formula, case, method, remark, "log10 of the equilibrium site occupancy (fraction of sites) by the intact molecule at 250 °C, neglecting reactions"
OH-covered wurtzite CoO(0001) (5.7 bridging OH/nm²) as a model for the native oxide on Co, "butanethiol adsorbed, 1.40 nm² supercell, gas pressure 10 Pa", transition-state theory on rev-vdW-DF2//r²SCAN+rVV10, not checked against measurements; includes a rearrangement of the surface; this method nearly closes the oxide's gap, -3.4
clean W(110), "dicarbonyl(methylcyclopentadienyl)(nitrosyl)molybdenum adsorbed on a full inhibitor layer of acetylacetone (enol) (bound by Hacac → C5H7O2* + ½ H2; 2.7 per nm²), 1.48 nm² supercell, gas pressure 10 Pa", transition-state theory on optB88-vdW//r²SCAN+rVV10, not checked against measurements; with estimated vibrations, -8.1